Calculated properties

Within HSE06 with spin-orbit coupling where it matters, at 300 K, SrTi2O5 in Pnma is found to have a density-of-states mass of the electrons in HSE06 of 2.34 mₑ.

Within DFT-r2SCAN, Al4MgNi in #63 is found to have a spin polarisation of the current, negative for the minority spin of 0.00 %, a lowest plasma frequency of any direction of 4.30 eV, a highest plasma frequency of any direction of 7.09 eV, a resistivity times mean free path of 12.9 10⁻¹⁶ Ω m², a resistivity times mean free path, along the best axis of 9.3 10⁻¹⁶ Ω m² and a resistivity times mean free path, along the worst axis of 21.1 10⁻¹⁶ Ω m².

Within DFT-r2SCAN, NiP4Tc3 in #6 is found to have a bulk modulus of 212 GPa.

Within DFT-HSE06, orthorhombic yttrium molybdate in #60 is found to have a theoretical band gap of 5.48 eV. Experiment gives Y2Mo3O12 (phase not stated) an optical gap of 4.1 eV (undoped, sol-gel sample, absorbs water, optical absorption).

AgCuSiTe3 in #11 was studied in r²SCAN+rVV10, where its shear modulus equals 22 GPa and its Young's modulus equals 58 GPa.

The H_i defect in HfPTi in #62 was studied in DFT-r2SCAN, where its binding energy of one added H atom equals 0.44 eV and its volume that one added H atom takes up equals 2.2 Å³.

Within DFT-r2SCAN, interstitial C in Sr6Cu3N5 in P42mc is found to have a volume that one added C atom takes up of 18.7 Å³ and a change of the cell's net moment with one C atom added of 1.54 μB.

Within DFT-r2SCAN, S at infinite dilution in C2TiV2 in #71 is found to have a heat of solution of S on C's site of -0.23 eV, a heat of solution of S on C's site at saturation of 2.66 eV and a change of volume by one atom of S on C's site of 9.2 Å³.